Crystal & Space group & System & Theory & Result \\
\hline
ordered In$_{4}$SbAs$_{0.5}$P$_{1.5}$ & Pm & - & DFT-PBEsol & near-Fermi-level density of states (DOS, window half-width ≈ 0.4 eV) 0.354 states/eV per atom; VRH shear modulus G 26.01 GPa; VRH Young's modulus 68.17 GPa; Poisson's ratio from the Hill-averaged bulk and shear moduli 0.310; longitudinal wave velocity of the polycrystalline aggregate 3.779 km/s; aggregate shear-wave velocity V$_{S}$ 1.982 km/s \\
TaHf$_{7}$N$_{4}$ & P3m1 & +1.6% (0001) biaxial strain & DFT-r2SCAN & near-Fermi-level density of states (DOS, window half-width ≈ 0.4 eV) 0.516 states/eV per atom; energy relative to the unstrained structure 9.935 meV atom⁻¹; half-trace of the in-plane stress tensor (compression negative) 6.466 GPa \\